{"formula": "ordered InTe₀.₃₇₅Se₀.₅S₀.₁₂₅", "sg": "P3m1, trigonal", "case": "neutral In vacancy (V_In) (site 4 of 8), 48-atom host supercell", "xc": "r2SCAN+D3(BJ)-ATM", "remark": "doubtful", "total spin magnetic moment of the cell [μ_B]": 0.399, "largest local spin magnetic moment μ_spin [μ_B]": 0.044}